Simulation summary

Sn2SO2 in #8 by HSE06 hybrid DFT -> calculated band gap E_g 2.0 eV
ordered Sn0.5Si0.5O2 in #82 by DFT (PBEsol) -> mean atomic volume 18 Å³ per atom